DFT results

GGA-PBEsol run on GaBP2 (P-4m2) finished: frequency of the lowest Γ-point optical mode (negative values denote imaginary frequencies) = 161.1 cm^-1, average lattice thermal conductivity at room temperature = 79.17 W/m-K, basal-plane (⊥ c) lattice thermal conductivity at room temperature = 87.46 W/m-K, c-axis κ_lat at room temperature = 62.60 W/m-K, directionally averaged lattice thermal conductivity at room temperature without isotope scattering = 86.60 W/m-K